Simulation summary

Si2S (space group P21/m) | r²SCAN+rVV10 | volume 21.1 Å³/atom